Calculations on tetragonal B₄AsBi₃ (I4̄2m) with PBEsol yield a bulk modulus of 94 GPa. Calculations on tetragonal Mg₂Hg₂Se₃Te (P4̄m2) with LDA yield a bulk modulus of 50 GPa. With PBEsol, we obtain for Ba2ZrGeO6 (Fm-3m) a bulk modulus of 172 GPa. With PBEsol, we obtain for tetragonal HfSiSe (P4/nmm) a bulk modulus of 125 GPa. Calculations on orthorhombic Ni₂AgMo (Pmm2) with PBEsol yield a bulk modulus of 214 GPa. With rVV10, we obtain for LaFClI (R3m) a bulk modulus of 31 GPa. Calculations on tetragonal Ni₅MnP (P4/mmm) with PBEsol yield a bulk modulus of 209 GPa. Calculations on trigonal Cd₂MgAs₂ (P3̄m1) with MACE-MPA-0 (machine-learned potential) yield a bulk modulus of 47 GPa. With PET-OMat-S (machine-learned potential), we obtain for tetragonal ZnMoNb₂ (P4/mmm) a bulk modulus of 163 GPa. With PET-OMat-S (machine-learned potential), we obtain for cubic Co₄ZrSc (F4̄3m) a bulk modulus of 136 GPa. With PBEsol, we obtain for hexagonal CuHf₄GeN₂ (P6̄m2) a bulk modulus of 177 GPa. Calculations on orthorhombic CuPdLa₂ (Amm2) with PBEsol yield a bulk modulus of 61 GPa.